Calculated properties

clean (111) surface of copper in comparison with amorphous SiO2 bearing 4.1 OH per square nanometer, initial uptake of pentakis(dimethylamido)tantalum after the inhibitor acetic acid (100 Pa; a layer with a one-molecule gap in each cell wherever it stays), precursor at 10 Pa; transition-state theory on optB88-vdW//r2SCAN+rVV10 (no better than guessing on published processes) (remark: r2SCAN+rVV10 missed its lab check on sticking probabilities; first steps on ideal surfaces, not a film's selectivity; one patch of a glass that a learned potential made; the limits are for a further step that takes 1 s or no time; the slab has a lower form; this approach missed its lab check on selectivity; uptake on Cu(111) is rough; uptake on SiO2 is rough); lower limit of log10 of the uptake rate on Cu(111) over that on SiO2 (150 °C): -15.0; upper limit of log10 of the uptake rate on Cu(111) over that on SiO2 (150 °C): -11.2